Computed values

| Formula | Symmetry | System | Theory | Remark | Result |
|---|---|---|---|---|---|
| Co3Nb2Ru7 | Pm, no. 6 | - | r2SCAN | doubtful | volume per atom 13.5 Å³ per atom |
| Zr2Au2C | R-3m | on the lattice of Ti2Au2C | PBEsol | - | density of states within about 0.2 eV of the Fermi energy 0.339 states/eV per atom; Hill shear modulus 94.79 GPa; Hill-averaged Young's modulus 256.3 GPa; C11 365.2 GPa; C12 203.1 GPa; C13 251.6 GPa |
| BPt4Si | C2/m, no. 12 | - | r2SCAN-L | doubtful: it includes the strain energy of another functional's geometry | formation energy per atom -0.39 eV atom⁻¹ |
| BaCu2S4Ti | I222, no. 23 | at 3 GPa | PBEsol | - | volume per atom 20.3 Å³ per atom |
| Co2Rh3Ru | P3m1, no. 156 | - | PET-OMat-S (machine-learned potential) | - | K_0 228 GPa |
| AsTeY | Pnma, no. 62 | applied [001]–[100] shear of +4.5% | PBEsol | doubtful | n(589 nm) 2.966; extinction coefficient at 589 nm 1.756 |
| Co7Cu | P-6m2, no. 187 | - | BEEF-vdW | - | density of states within about 0.2 eV of the Fermi energy 0.751 states/eV per atom; electron spin polarization in an energy window around E_F -61.12 %; highest spin moment of any atom 1.651 μ_B |
| FeGaIrNi | F-43m, no. 216 | - | r2SCAN+rVV10 | - | density of states within about 0.2 eV of the Fermi energy 0.864 states/eV per atom; average Fermi velocity 2.877 10⁵ m/s; electron spin polarization in an energy window around E_F -57.14 %; highest spin moment of any atom 3.236 μ_B |